Simulation summary

PET-OMAD-S (machine-learned potential) run on ordered Zr0.25Ti0.75Si (Pm) finished: bulk modulus K = 143 GPa